Calculated properties

| compound | symmetry | system | theory | remark | result |
|---|---|---|---|---|---|
| MoC | P-6m2 | Al on C's site | DFT (r2SCAN) | - | Bader charge on Al 1.83 e; Al site moment, m(Al) 0.0 μB; relaxation volume 11.2 Å3; minimum Al-Mo distance 2.34 Å; minimum Al-C distance 2.80 Å |
| amorphous In-Ga-Zn oxide (In:Ga:Zn = 5:1:6) | - | In atom (bonded to 6 O; 3.72 Å from the defect) at an O vacancy holding one H (charge -1; as H on metal; the missing O was bonded to 4 In; nearest metals In at 1.7 Å, In at 2.2 Å, In at 2.3 Å, In at 2.6 Å and In at 3.7 Å) | HSE06 on r2SCAN geometries | such values missed their lab check, which had only other elements; a learned potential made the glass; it may ionize in a larger cell; metals trap two of the electrons, and in HSE06 such forms are almost never as stable as charge +1; the sign means little, as η is near 1 | QCC C_Q for In-115 -190 MHz |
| bare (110) face of tungsten | - | reaction Hf(MeCp)2Me(OMe) → Hf(MeCp)2(OMe)* + Me* (Hf(MeCp)2Me(OMe) = methoxo(methyl)bis(methylcyclopentadienyl)hafnium), slab cell with a surface area of 1.13 nm² | rev-vdW-DF2//r2SCAN+rVV10 | r2SCAN+rVV10 missed its lab check on barriers; a lower path may exist; crowded by its periodic images; the adsorbed molecule has a nearly broken bond; the saddle may be that of another motion | E$_{a}$ from the adsorbed state 0.02 eV |
| α-quartz SiO$_{2}$ | P3$_{2}$21 | Al$_\text{Si}$–V$_\text{O}$, charge 0, spin 1/2, about C1 symmetry, nucleus: O with 2 Si at 1.60 to 1.62 Å, 1.6 Å from the atom with the most spin, the higher in isotropic coupling's size of 2 such | hybrid DFT (HSE06) | this charge is never the stable one | integrated p spin density inside the atomic PAW sphere 0.038 electrons |